At the DFT-r2SCAN level, TiIrPdAl [I-4m2] shows a density of states at the Fermi level with spin-orbit coupling of 0.27 per eV per atom.
At the DFT-r2SCAN level, BiNb3O9 [P21/m] shows a single-crystal elastic constant C44 of 48.8 GPa, a single-crystal elastic constant C55 of 99.3 GPa, a single-crystal elastic constant C66 of 70.9 GPa, a single-crystal elastic constant C15 of 2.4 GPa, a single-crystal elastic constant C25 of 18.5 GPa and a single-crystal elastic constant C35 of 5.8 GPa.
According to DFT-r2SCAN, TiNbPd2 [P4/mmm] has a shortest Ti–Pd distance of 2.77 Å and a Nb–Nb nearest-neighbor distance of 2.81 Å.
At the DFT-r2SCAN level, LaCu<sub>4</sub>Ga intermetallic [Cmmm, #65] shows a density of states at the Fermi level of 0.48 per eV per atom.
At the DFT-r2SCAN level, Sc2CoNi2 [Immm] shows a formation enthalpy of -0.3 eV/atom.
At the DFT-r2SCAN level, PbZr<sub>2</sub>C MAX phase shows a per-atom electron population of the occupied Zr(4d) states of 2.9, a zirconium 4d band centre (filled states only, Fermi level at zero) of -2.82 eV, a per-atom electron population of the occupied Pb(6s) states of 1.6, a lead 6s band centre (filled states only, Fermi level at zero) of -9.11 eV, a per-atom electron population of the occupied Pb(6p) states of 2.7 and a lead 6p band centre (filled states only, Fermi level at zero) of -2.88 eV.
At the DFT-r2SCAN level, the calcium indium tin oxide CaIn<sub>2</sub>SnO<sub>6</sub> [R3, #146] shows a B/G of 2.42, a longitudinal acoustic velocity of 6.29 km s⁻¹, a shear-wave speed c<sub>s</sub> of 3.25 km s⁻¹, a mean sound velocity v<sub>m</sub> of 3.64 km s⁻¹, a Debye characteristic temperature of 460 K and a κ<sub>min</sub> of 1.3 W/(m·K).
According to DFT-r2SCAN, Mo<sub>2</sub>CaGe<sub>2</sub>C [P4/mmm, #123] has a main component V<sub>zz</sub> of the EFG tensor at Ca of -1.87 ×10²¹ V/m², a η of the EFG at Ca of 0.00, a magnitude of the Ca quadrupole coupling constant of 1.84 MHz, a frequency of the uppermost Ca NQR line of 0.394 MHz, a main component V<sub>zz</sub> of the EFG tensor at Mo of 18.5 ×10²¹ V/m² and a η of the EFG at Mo of 0.68.
According to DFT-r2SCAN, V<sub>4</sub>W<sub>3</sub>Mo intermetallic [Pmmm, #47] has an interband part of Im ε(ω) at a photon energy of 3 eV of 21 and an interband part of Im ε(ω) at a photon energy of 5 eV of 20.
According to DFT-r2SCAN, Zr<sub>5</sub>Ir<sub>2</sub>In<sub>4</sub> intermetallic [Pbam, #55] has a per-atom electron population of the occupied Zr(4d) states of 3.0, a zirconium 4d band centre (filled states only, Fermi level at zero) of -2.41 eV, a per-atom electron population of the occupied Ir(5d) states of 8.0, an iridium 5d band centre (filled states only, Fermi level at zero) of -3.42 eV, a per-atom electron population of the occupied In(5s) states of 1.1 and an indium 5s band centre (filled states only, Fermi level at zero) of -6.41 eV.
At the DFT-r2SCAN level, AcCaPH<sub>2</sub> [Cmcm, #63] shows a formation enthalpy of -1.1 eV/atom.
At the DFT-r2SCAN level, Co<sub>4</sub>ZnGa<sub>11</sub> intermetallic [P2/m, #10] shows an ε′(633 nm) of 18 and an absorptive part ε<sub>2</sub> of the complex permittivity for 633 nm light of 18.